Simulation summary

Within harmonic transition-state theory on rev-vdW-DF2, CH3C(O)CHC(CH2)O(ads) → CH3C(O)CHCCH2(ads) + O(ads) on the Mo(321) surface (remark: this method missed its lab check on barriers) is found to have a log₁₀ of the forward rate constant k_f (s⁻¹) at 200 °C of 6.6, a log₁₀ of the forward rate constant k_f (s⁻¹) at 300 °C of 7.8, a log₁₀ of the forward rate constant k_f (s⁻¹) at 400 °C of 8.7 and a log10 of the reverse rate constant in s⁻¹ at 300 °C, per site at unit coverages of -4.0.
Within transition-state theory on RPBE//r2SCAN+rVV10, the reaction O-H* + SiH4 → O-SiH3* + H2 (first ligand exchange) on (0001)-oriented α-Al2O3 with a hydroxylated surface, 15.3 bridge-bonded OH per nm² (periodic surface cell, 1.37 nm²) (remark: r2SCAN+rVV10 missed its lab check on barriers) is found to have a log10 of the gas-surface reaction rate in s⁻¹ per free site at a reactant gas pressure of 1 Torr and 100 °C of -23.2, a log10 of the gas-surface reaction rate in s⁻¹ per free site at a reactant gas pressure of 1 Torr and 200 °C of -17.8, a log10 of the gas-surface reaction rate in s⁻¹ per free site at a reactant gas pressure of 1 Torr and 300 °C of -14.3 and a log10 of the gas-surface reaction rate in s⁻¹ per free site at a reactant gas pressure of 1 Torr and 400 °C of -11.8.